| formula | space group | theory | result |
|---|---|---|---|
| monoclinic MnFe2I8 | C2/m | r2SCAN+U+rVV10 shifted to the HSE06 gap | calculated offset of the absorption onset above the band gap 0.06 eV; direct optical absorption onset E_onset at 10 μm⁻¹ 2.30 eV; direct optical absorption coefficient α at λ = 589 nm 1.5 per μm; maximum theoretical PV efficiency for a 0.5-micrometer-thick absorber (direct absorption only) 19.5 % |
| BaNiGe | Pnma | DFT (r2SCAN) | g(E_F) 0.65 per eV per atom |